Computed values

PBEsol+SOC run on VCrPt4 (Pmmm) finished: D(E) averaged from about 0.2 eV below to about 0.2 eV above E_F = 0.862 states/eV per atom, maximum spin magnetic moment on a single atom = 1.712 μB, magnitude of the largest atomic orbital magnetic moment = 0.063 μB
optB88-vdW run on hafnium telluride Hf₃Te₂ (I4/mmm) finished: D(E) averaged from about 0.2 eV below to about 0.2 eV above E_F = 0.510 states/eV per atom